| Formula | Space group | Case | Theory | Remark | Result |
|---|---|---|---|---|---|
| TaW₂MoSe₈ | Pmm2, no. 25 | V_Se⁰ (site 3 of 4), supercell of 24 atoms | GFN1-xTB (tight binding) | - | electronic density of states near the Fermi level (within about 0.4 eV) 0.181 states/eV per atom |
| Zr₂Ir | I4/mcm, no. 140 | (101)-oriented surface, film thickness 4.3 Å | GGA-PBEsol | - | electronic density of states near the Fermi level (within about 0.2 eV) 1.237 states/eV per atom |
| La₂Pd₂Cd | P4/mbm, no. 127 | (101)-oriented surface, film thickness 3.5 Å | r²SCAN+rVV10 | doubtful: it includes the strain energy of another functional's geometry | surface energy per unit area 1.22 J m-2 |
| CuAl₄ | Immm, no. 71 | V_Al⁰ (next to 8 Al and 4 Cu), supercell of 35 atoms | GGA-PBEsol | - | electronic density of states near the Fermi level (within about 0.4 eV) 0.389 states/eV per atom |